Computed values

* Cu self-diffusion along the Σ11 (332)[1-10] symmetric tilt grain boundary in fcc Cu: DFT (r2SCAN) (remark: this method missed its lab check) Em of the Cu vacancy along [11̄0] 0.52 eV, Em of the Cu vacancy along [113̄] 0.83 eV, copper self-interstitial migration barrier, [11̄0] direction 0.40 eV, copper self-interstitial migration barrier, [113̄] direction 1.24 eV